strontium titanate (space group R3m, no. 160)
functional: WC
computed E_g (direct): 2.379 eV
experimental value: SrTiO3 (cubic perovskite, Pm-3m): smallest direct gap 3.75 eV (Γ-Γ)